First-principles data

With DD-r²SCAN, we obtain for B on Mg's site next to B on Mg's site in MgO (Fm-3m) (in its lowest form at each charge) (remark: the supercell may bias an open shell's anisotropy; not checked against measurements) a min. slope of formation energy vs. (001) biaxial tensile strain across orientational variants of the defect, q = -1, EF = VBM of -278 meV/%, an upper bound over defect orientations of the formation energy change per unit tensile biaxial strain in the (001) plane, charge -1, Fermi level at VBM of 54 meV/%, a strain sensitivity of the defect formation energy under [110] uniaxial tensile stress, signed minimum over orientations (q = -1, Fermi level at VBM) of -132 meV/% and a formation energy change per unit tensile strain under [110] uniaxial stress, highest value over orientations, q = -1, EF at the valence band maximum of 121 meV/%.
With r²SCAN+rVV10, we obtain for initially bare RuAl(110), after adsorbing 1.0 Cl per nm² (1.00 nm² cell) (remark: r2SCAN+rVV10's magnetism here may be an artefact; this method missed its lab check on level shifts) a work function (WF) of 4.90 eV and a work function shift with respect to the unmodified surface of 0.07 eV.
With rev-vdW-DF2, we obtain for WF6 adsorbed on a bare NiAl(110) slab (coverage 1.08 per nm², reacted: split into WF5 (on Al and Ni) and F (on Al), 1 W-F bond opened) (remark: the same calculation in r2SCAN+rVV10 missed its lab check; other products may be lower) an energy of reactive adsorption from the gas phase, negative for exothermic adsorption of -1.57 eV.
Calculations on the surface reaction WOF4(ads) + BH2(ads) → WOF3(ads) + BH2F(ads) on W(110) with rev-vdW-DF2 (remark: this method missed its lab check) yield a barrier height from the separately adsorbed reactants of 0.77 eV.